Simulation summary

The point defect Mn_Si in 3C-silicon carbide (1×10^20 uncharged defects per cm³, each with 3 unpaired electrons) was studied in HSE06 (partly with r2SCAN force constants) + T-matrix and Boltzmann transport (remark: the same calculation in r2SCAN missed its lab check; leaves out scattering by the defect's spin or reorientation; rough, as its electronic state depends on the k-points; rough, as a distortion around the defect is nearly unstable), where its mean phonon-defect scattering rate from the force-constant change alone (2 THz) equals 2900 ns⁻¹, its mean phonon-defect scattering rate from the force-constant change alone (3 THz) equals 390 ns⁻¹, its mean phonon-defect scattering rate from the force-constant change alone (4 THz) equals 220 ns⁻¹, its mean phonon-defect scattering rate from the force-constant change alone (6 THz) equals 150 ns⁻¹, its mean phonon-defect scattering rate from the force-constant change alone (8 THz) equals 150 ns⁻¹ and its mean phonon-defect scattering rate from the force-constant change alone (12 THz) equals 68 ns⁻¹.